Simulation summary

According to MACE-MPA-0 (machine-learned potential), Al3NiTa2 [R-3m] has an elastic constant C44 of 108.5 GPa, a Poisson's ratio (Hill average) of 0.250, a longitudinal speed of sound in a polycrystal of 6.012 km/s, a transverse speed of sound in a polycrystal of 3.473 km/s and an elastic Debye temperature of 467.6 K.

According to SevenNet-0 (machine-learned potential), Cu3RuLa2 [R-3m] has a shear modulus (Hill average) of 17.21 GPa, a Young's modulus (Hill average) of 48.75 GPa, an elastic constant C11 of 120.3 GPa, an elastic constant C12 of 101.9 GPa, an elastic constant C13 of 72.81 GPa and an elastic constant C33 of 138.4 GPa.

At the DFT-PBEsol level, Zr3NbZn2 [P4/mmm] shows a lowest optical phonon at the zone centre (negative if imaginary) of 93.38 cm⁻¹, a resistivity from phonons at 300 K (in the basal plane) of 32.81 μΩ cm, a resistivity from phonons at 300 K (along c) of 80.99 μΩ cm, an electron-phonon coupling constant λ of 0.703 and an electrons' mean free path at 300 K of 2.807 nm.

At the DFT-HSE06 level, BiSrRaAsO6 [R3] shows a computed band gap of 2.70 eV.

At the DFT-PBEsol level, ordered AlP0.25As0.75 [R3m] shows a computed band gap of 1.27 eV.

At the DFT-HSE06 level, Fe2LaSi2 [I4/mmm] shows a lowest optical phonon at the zone centre (negative if imaginary) of 131.6 cm⁻¹.

At the PBEsol+D3 level, BSi2P [I-42d] (at 8 GPa) shows a computed band gap of 0.16 eV.

According to r²SCAN+SOC, strontium hexafluorogermanate [Fm-3m] has a mean electron effective mass of 0.64 m_e.